Relaxed structures from a DFT study of a free-standing 1.13 nm thick (101) film of Al3Ti (I4/mmm); D022 structure, 13 atomic layers, both faces Al-terminated and cut 0.87 Å above the next Al layer

They can include metastable forms, forms that only their symmetry keeps from distorting, and reference structures, such as a clean host or a free molecule. Many lattices were held, and may come from another functional.

A film (10 Al and 3 Ti atoms), relaxed in PBEsol:
13
Lattice="3.8223 0 0 1.9111 4.6853 0 0 0 25.5" pbc="T T F"
Al 1.911 4.246 7.673
Al 1.911 1.271 8.381
Ti 3.822 3.128 9.246
Al 3.822 0.411 10.174
Al 1.911 2.367 11.009
Al 3.822 4.293 11.876
Ti 3.822 1.559 12.75
Al 1.911 3.511 13.624
Al 1.911 0.751 14.491
Al 3.822 2.707 15.326
Ti 1.911 4.676 16.254
Al 1.911 1.848 17.119
Al 3.822 3.558 17.827

A film (10 Al and 3 Ti atoms), relaxed in r2SCAN:
13
Lattice="3.8223 0 0 1.9111 4.6853 0 0 0 25.5" pbc="T T F"
Al 1.911 4.298 7.663
Al 1.911 1.271 8.38
Ti 3.822 3.132 9.225
Al 3.822 0.411 10.17
Al 1.911 2.368 11.001
Al 3.822 4.291 11.875
Ti 3.822 1.559 12.75
Al 1.911 3.513 13.625
Al 1.911 0.751 14.499
Al 3.822 2.707 15.33
Ti 1.911 4.671 16.275
Al 1.911 1.848 17.12
Al 3.822 3.506 17.837
